formula; symmetry; system; method; remark; result
HfAl; Cmcm, orthorhombic; C_i center; RPBE; not checked against measurements; "defect formation energy relative to the lowest-energy C site at the Hf-rich limit where a native defect becomes spontaneous 0.00 eV; defect formation energy relative to the lowest-energy C site at the Al-rich limit where a native defect becomes spontaneous 0.00 eV; defect formation energy relative to the lowest-energy C site, with chemical potentials halfway between their extremes 0.00 eV"
aq. H2O2 oxidation of Ga(OH)2(H2O)-SbH2 (Ga-Sb bond, GaSb cluster model); -; microsolvated by 3 additional H2O, c(etchant) = 1 mol/L, oxidation in multiple steps; ωB97M-V/SMD//B3LYP-D4; "this method missed its lab check; includes the metal's uptake of water; the metal may hold too few waters"; "relative Gibbs energy of the pre-reactive complex (25 °C, separated reactants as zero) 1.4 kJ/mol; relative Gibbs energy of TS1 (Ga-O bond forming and H transfer, 25 °C, separated reactants taken as zero) 64.0 kJ/mol; ΔG(separated reactants → intermediate) at 25 °C, with the bond still intact and a new ligand other than water on the metal 2.6 kJ/mol; Gibbs free energy of the product complex relative to the separated reactants at 25 °C -345.6 kJ/mol"